First-principles data

With r²SCAN+rVV10, we obtain for the reaction [C6H6N]* + MoO2Cl2 → Cl* + [C6H6N]MoO2Cl at a full inhibitor layer of aniline (bound by aniline + NH2* → C6H6N* + NH3; 3.8 per nm²) on aminated m-HfO2(001) slab carrying bridge-bonded NH2 (3.8 nm⁻²) and bridge-bonded OH (3.8 nm⁻²) (slab cell with a surface area of 1.06 nm²) (remark: not checked against measurements; the slab has a lower form) a reaction energy (from the separated reactants to the adsorbed products) of -0.39 eV and a reaction energy (from the separated reactants to the separated products) of 0.68 eV.